Task: estimate the LDA result for the (10-10) surface of Ge3C [P63mc] (9.3 Å film) (remark: doubtful: it includes the strain energy of another functional's geometry).
Answer: surface energy γ 0.68 J/m^2

Q: What does rSCAN give for CsGaS2-mC16 [No. 15] (remark: doubtful: it includes the strain energy of another functional's geometry)?
A: The heat of formation is -1.24 eV/atom.